DFT results

We ran DFT (PBEsol) on rhombohedral potassium bismuth disulfide in R-3m and found that its C33 is 65.07 GPa, its C44 is 26.77 GPa, its Poisson's ratio (Hill) is 0.256, its longitudinal sound speed in the polycrystalline material is 3.919 km/s, its speed of sound (shear waves, polycrystal) is 2.245 km/s and its θD from elastic constants is 248.8 K.
When w-BN in P63mc is calculated with DFT (PBEsol), the C33 is 1052 GPa, the C44 is 333.0 GPa, the Poisson's ratio (Hill) is 0.123, the empirical Vickers hardness estimate is 58.82 GPa, the longitudinal sound speed in the polycrystalline material is 16.09 km/s and the speed of sound (shear waves, polycrystal) is 10.55 km/s. As measured, it has a Knoop hardness of 34 GPa (wurtzite (w-BN)), a longitudinal speed of sound of 16000 m/s (wurtzite, orientational average, inelastic X-ray scattering) and a transverse speed of sound of 11450 m/s (wurtzite, orientational average, inelastic X-ray scattering). As measured, BN (cubic, F-43m) has a Poisson's ratio of 0.15.
We ran DFT (PBEsol) on hexagonal YAuO2 in P63/mmc and found that its C33 is 291.7 GPa, its C44 is 7.89 GPa and its Poisson's ratio (Hill) is 0.397.
When SiC in P3m1 (+1.5% biaxial strain in the (0001) plane) is calculated with DFT (PBEsol), the C33 is 479.0 GPa, the C44 is 130.0 GPa, the energy relative to the unstrained structure is 7.814 meV atom⁻¹, the mean in-plane stress (negative in compression) is 7.818 GPa, the Poisson's ratio (Hill) is 0.161 and the longitudinal sound speed in the polycrystalline material is 11.55 km/s. Measurements on unstrained SiC (phase not stated) find a longitudinal speed of sound of 13.06 km/s (approximate). Measurements on unstrained SiC (α, wurtzite, P63mc) find a Poisson's ratio of 0.16.
When tetragonal Ti2Mo2CN in I-4m2 is calculated with r2SCAN meta-GGA, the C33 is 202.4 GPa, the C44 is 76.08 GPa, the direction-averaged Drude plasma frequency is 3.411 eV, the ωp (basal plane) is 3.487 eV, the intraband plasma frequency ωp (E ∥ c) is 3.254 eV and the direction-averaged ρλ is 11.11 10⁻¹⁶ Ω m².
We ran DFT (PBEsol) on trigonal magnesium germanium nitride in P3m1 and found that its C33 is 276.8 GPa, its C44 is 54.61 GPa, its Poisson's ratio (Hill) is 0.279, its longitudinal sound speed in the polycrystalline material is 7.340 km/s, its speed of sound (shear waves, polycrystal) is 4.066 km/s and its θD from elastic constants is 589.5 K.
When trigonal ordered Cd0.5Zn0.5S0.5Se0.5 in P3m1 is calculated with DFT (PBEsol), the C33 is 118.0 GPa, the C44 is 18.04 GPa, the Poisson's ratio (Hill) is 0.344, the longitudinal sound speed in the polycrystalline material is 4.158 km/s, the speed of sound (shear waves, polycrystal) is 2.029 km/s and the θD from elastic constants is 236.9 K.
We ran DFT (PBEsol) on trigonal SrAlSiH in P3m1 and found that its C33 is 59.75 GPa, its C44 is 44.90 GPa, its Poisson's ratio (Hill) is 0.185, its longitudinal sound speed in the polycrystalline material is 5.891 km/s, its speed of sound (shear waves, polycrystal) is 3.661 km/s and its θD from elastic constants is 455.4 K.